compound, symmetry, functional, spectral reflectance R(λ) at 450 nm [%], spectral reflectance R(λ) at 550 nm [%], spectral reflectance R(λ) at 633 nm [%], spectral reflectance R(λ) at 650 nm [%]
α-AuSe, -, r2SCAN+rVV10, 37, 40, 42, 44
ScAgZn14, Amm2, DFT-r2SCAN, 76, 74, 73, 73
Y3PdAl3Si2, P-62m, DFT-r2SCAN, 51, 50, 51, 50
C15 EuIr2, -, DFT-r2SCAN, 63, 70, 69, 68
NiIrCu2, P4mm, DFT-r2SCAN, 63, 70, 72, 72
rhombohedral Ni2SbSe3, #166, r2SCAN+rVV10, 55, 57, 60, 61
monoclinic nickel palladium selenide (NiPdSe3), #11, DFT-r2SCAN, 44, 50, 51, 50
orthorhombic intermetallic YNiSn, #62, DFT-r2SCAN, 43, 42, 48, 49